First-principles data

When C at an asymmetric GB (Σ75, misorientation angle 52.2°, planes (3 -4 0)/(2 -11 10)) in W (bcc) (energetically lowest configuration sampled, 2.66 solute atoms per square nanometre) is calculated with r2SCAN (remark: not checked against measurements), the mean segregation energy per solute atom from the most favorable site in bulk W, negative if bound is -2.68 eV.